Calculated properties

At the HISS level, V_O near the a-Al2O3/bixbyite-In2O3(001) interface (bixbyite In2O3, d = 2.5 Å from interface 2, 4 In neighbours) (remark: one site in one model; the same calculation in HSE06 missed its lab check) shows a transition level above valence band of bixbyite In2O3 (+2/+1) of 3.42 eV and a transition level above valence band of bixbyite In2O3 (+1/0) of 3.45 eV.